First-principles data

Within DFT-r2SCAN, C15 HfZn$_2$ is found to have an energy of formation of -0.2 eV/atom.

ordered TiS$_{1.25}$Se$_{0.75}$ (P3m1) (P3m1 ordering, 15% unlike pairs) was studied in PET-MAD-S 1.6 (machine-learned potential) (remark: doubtful: it includes the strain energy of another functional's geometry), where its energy of formation equals -1.3 eV/atom.

ordered GaP$_{0.5}$As$_{0.5}$ (Ima2) was studied in MACE-MPA-0 (machine-learned potential), where its energy of formation equals -0.4 eV/atom.

Within PBE+U, MgCdFeF$_6$ (C2/c) is found to have an energy of formation of -3.0 eV/atom.

Within MS2, Cd$_6$HgSeTe$_6$ (Cm) (remark: doubtful: it includes the strain energy of another functional's geometry) is found to have an energy of formation of -0.4 eV/atom.

Within DFT-PBEsol, CoPb$_3$S$_4$ (Cmmm) (remark: not the ground state) is found to have an energy of formation of -0.3 eV/atom.

Within WC, Li$_2$TaSbO$_6$ (R3) (remark: doubtful: it includes the strain energy of another functional's geometry) is found to have an energy of formation of -2.2 eV/atom.

Within DFT-PBEsol, SnZn$_4$O$_5$ (R3m) is found to have an energy of formation of -1.4 eV/atom.

ZnSe$_2$O$_5$ (C2/c) was studied in DFT-PBEsol, where its energy of formation equals -1.0 eV/atom. As measured, ZnSe2O5 (Pbcn) has a formation enthalpy of -888.3 kJ/mol (298 K, approximate, derived from dissolution enthalpy, acid solution calorimetry).

Within DFT-PBE, Tm$_3$Co$_2$Si$_3$ (Cmcm) is found to have an energy of formation of -0.8 eV/atom.

Within MS2, W$_6$CoCu (Pm-3) (remark: doubtful) is found to have an energy of formation of 0.2 eV/atom.

Within AM05, Na$_6$CSe (P-6m2) (remark: doubtful: it includes the strain energy of another functional's geometry) is found to have an energy of formation of 0.2 eV/atom.

Within MACE-MPA-0 (machine-learned potential), Zn$_7$S$_4$Se$_3$ (R3m) is found to have an energy of formation of -0.8 eV/atom.

Within DFT-PBEsol, RuSi (Fm-3m) (remark: doubtful: it includes the strain energy of another functional's geometry) is found to have an energy of formation of 0.0 eV/atom. Experimentally, RuSi (phase not stated) has a formation enthalpy of -67 kJ/mol (298 K).

SiWO5 (I4mm) was studied in DFT-PBE, where its energy of formation equals -2.2 eV/atom.

KLaZr2O6 (Amm2) was studied in SevenNet-0 (machine-learned potential), where its energy of formation equals -3.2 eV/atom.

Within DFT (LDA), BiScO$_3$ (R3c) (remark: doubtful: it includes the strain energy of another functional's geometry) is found to have an energy of formation of -2.7 eV/atom.

Within SCAN, Ti$_2$HfC$_3$ (I4/mmm) (remark: doubtful: it includes the strain energy of another functional's geometry) is found to have an energy of formation of -1.0 eV/atom.

Within DFT-PBEsol, TiNbCo2Si2 (P21/m) (remark: doubtful: it includes the strain energy of another functional's geometry) is found to have an energy of formation of -0.8 eV/atom.

Within rev-vdW-DF2, A15 Ta$_3$Ge (Pm-3n) (remark: doubtful: it includes the strain energy of another functional's geometry) is found to have an energy of formation of -0.1 eV/atom.

NaBiO$_3$ (R-3c) was studied in DFT (LDA), where its energy of formation equals -1.2 eV/atom.

rhombohedral Li3CaMnP3 (R-3, No. 148) was studied in DFT-r2SCAN (remark: doubtful: it includes the strain energy of another functional's geometry), where its energy of formation equals -0.7 eV/atom.

Mn3AlC (Pm-3m) (spins ferromagnetic) was studied in DFT-PBEsol (remark: doubtful: it includes the strain energy of another functional's geometry), where its energy of formation equals -0.2 eV/atom.

GePbCSn (P3m1) was studied in rev-vdW-DF2, where its energy of formation equals 0.8 eV/atom.